r2SCAN predicts that In2Lu6S11O in P1 has a mean bond length at the S site for 4-fold coordination of 2.675 Å.
WC gives a B(Ga)[0] center in Ga2Ru2YB in P4/mmm (24-atom host supercell, chemical potentials taken from the elemental phases) (remark: doubtful: it includes the strain energy of another functional's geometry) a formation energy E_f of 1.21 eV.
PBEsol predicts that a Mo(In) center in thortveitite-type indium pyrosilicate (1 out of 6) has an energy of substitution of 1.31 eV.
HSE06 predicts that the (100) surface of ScMo5 in Cmmm (11.1 Å film) has an E_vac − EF of 4.44 eV.
WC predicts that ordered Na0.5Li0.5MnCl3 in R3 has a maximum spin magnetic moment on a single atom of 4.360 μ_B.
r2SCAN gives a Sr(i)[0] center in CrSrLiF6 in P312 (calculated in a cell of 27 atoms) a total magnetization of the cell of 11 μ_B.
PBEsol predicts that molybdenum diphosphide(100) in Cmc21 (9.4 Å thick film) has an average DOS within approximately ±0.2 eV of the Fermi level of 0.606 states/eV per atom.
PET-MAD-S 1.6 (machine-learned potential) predicts that ZnSbTe2Cl in C2/m has an average volume per atom of 29.3 Å³ per atom.
r2SCAN+D3(BJ) predicts that Rh2NbCa(110) in P4/mmm (4.4 Å thick film) has an average DOS within approximately ±0.2 eV of the Fermi level of 0.773 states/eV per atom.
r2SCAN+D3(BJ) predicts that Y6AsN2S2(110) in C2/m (15.9 Å thick film) has an average DOS within approximately ±0.2 eV of the Fermi level of 0.423 states/eV per atom.
r2SCAN gives an I(Se) center in Ti5Se4 in I4/m (1 out of 12) an average DOS within approximately ±0.4 eV of the Fermi level of 0.716 states/eV per atom.
r2SCAN predicts that a Ga(Al) center (site 2 of 2) in ordered In0.6Al0.4Sb in R3m (1 out of 8) has an a-axis lattice constant of 4.526 Å, a cell length c of 55.45 Å, an average distance from the dopant site to its 4 nearest neighbors of 2.713 Å and a ΔV_atom/V_atom of -0.045 %.